Calculated properties

Within LDA, a sheet of SnPtSe4 [P2/m] (2 layers) is found to have an EA of 4.92 eV.
The (100) surface of SnSiO4 [Pmn21] (7.4 Å film) was studied in PBE0@PBE, where its EA equals 5.25 eV.
a (001)-oriented ordered Hf0.5Zr0.5O2 surface [P21, #4] (film thickness 10.4 Å) was studied in HSE06@PBE, where its EA equals 1.30 eV.
A free-standing 2D crystal of ordered Hf0.5Zr0.5S2 [P2/m, #10] (N = 2 layers) was studied in PBE+D3(BJ), where its EA equals 5.33 eV.
Within PW91, the (010) surface of In3P2As [Imm2] (12.6 Å film) is found to have an EA of 4.16 eV.
Within r2SCAN, a (10-10)-oriented wurtzite HgS surface (film thickness 14.4 Å) is found to have an EA of 5.20 eV.
Within PBE, a (010)-oriented ZrWN2O2 surface [Pc, #7] (film thickness 10.2 Å) is found to have an EA of 4.97 eV.
A (110)-oriented film of PbS (≈8 Å thick, Pb → Ge substitution at the outermost Pb sites) was studied in LDA, where its EA equals 4.77 eV.
a (110)-oriented ordered Sc0.25In0.25Al0.5N surface [Imma, #74] (film thickness 10.8 Å) was studied in PBE, where its EA equals 2.66 eV.
The (010) surface of Cd2HgSeTe2 [Imm2] (6.9 Å film) was studied in LDA, where its EA equals 4.20 eV.
Within PBEsol, the (001) surface of rock-salt SrO [Fm-3m] (13.0 Å film) is found to have an EA of 1.12 eV. In experiments on SrO (Fm-3m), the electron affinity is 1 eV.
The (110) surface of zinc-blende GaP [F-43m] (3.8 Å film) was studied in r2SCAN, where its EA equals 3.66 eV. Experiment gives it an electron affinity of 3.45 eV (single crystal, (110) face, cleaved surface, approximate preliminary value, photoemission).
Within PBEsol, a (010)-oriented film of ZrSiN2F2 (approximately 7 Å thick, indexed in the ordered unit cell, with Cl on the outermost F sites) is found to have an EA of 3.15 eV.
The (10-11) face of akimotoite (MgSiO3) [R-3, #148] (film thickness 3.9 Å) was studied in PBE+D3(BJ), where its EA equals 2.32 eV.
The (11-20) surface of SrCa4S5 [R-3m] (8.1 Å film) was studied in r2SCAN, where its EA equals 1.88 eV.
Within PBEsol, a (11-20)-oriented ordered Hg0.25Mg0.75S0.5Se0.5 surface [P3m1, #156] (film thickness 8.3 Å) is found to have an EA of 4.05 eV.
Within HSE06, the (010) surface of In2GaAsSb2 [Imm2] (6.7 Å film) is found to have an EA of 4.38 eV.
The (110) surface of MgZnO2 [P4/mmm] (8.5 Å film) was studied in PBEsol, where its EA equals 3.32 eV.
Within PBE, the (010) surface of InAl2P3 [Imm2] (17.8 Å film) is found to have an EA of 4.48 eV.
The (010) surface of MgZn2O3 [Imm2] (4.9 Å film) was studied in HSE06, where its EA equals 3.39 eV.
Within r2SCAN+D3(BJ), a free-standing 2D crystal of Cd2AsI [P3m1, #156] (N = 2 layers) (remark: doubtful) is found to have an EA of 3.75 eV.
The (11-20) surface of InGaNAs [P3m1] (7.5 Å film) was studied in PBEsol, where its EA equals 4.52 eV.
a (010)-oriented Pt2GeCO2 surface [Pc, #7] (film thickness 10.8 Å) was studied in PBEsol, where its EA equals 5.68 eV.
Within HSE06@PBE, a (110)-oriented double perovskite Ba2YTaO6 surface [Fm-3m, #225] (film thickness 6.0 Å) is found to have an EA of 2.55 eV.
Within LDA, a (11-20)-oriented Sr2CaF6 surface [P-3m1, #164] (film thickness 5.9 Å) is found to have an EA of 1.16 eV.
A free-standing 2D crystal of SnSSe [Pm, #6] (N = 2 layers) was studied in PBE+D3(BJ), where its EA equals 5.28 eV.
Within PBE+D3(BJ), the (0001) surface of alpha-quartz GeO2 [P3121] (9.6 Å film) is found to have an EA of 4.67 eV.
a (110)-oriented C surface [Fd-3m, #227] (d_slab = 6.3 Å, hydrogen termination) was studied in HSE06@PBE, where its EA equals 0.87 eV.
Within PBEsol, a (11-20)-oriented ordered Mg0.25Zn0.75O surface [P3m1, #156] (film thickness 6.5 Å) is found to have an EA of 4.15 eV.
Within HSE06, a free-standing 2D crystal of Sb2Te3 [R-3m, #166] (N = 3 layers) is found to have an EA of 4.30 eV.
Within PBEsol, a (11-20)-oriented ScZnInO4 surface [R3m, #160] (film thickness 5.2 Å) is found to have an EA of 3.65 eV.
Within PBE+D3(BJ), a free-standing 2D crystal of MnBiSbTe4 [R3m, #160] (1 ML) is found to have an EA of 4.05 eV.